DFT results

* MnNiS4 (No. 12), freestanding sheet, layer number N = 1: PBEsol+SOC density of states N(E) averaged over approximately E_F ± 0.2 eV 0.316 states/eV per atom, maximum local spin moment 2.749 μB, maximum absolute local orbital moment 0.003 μB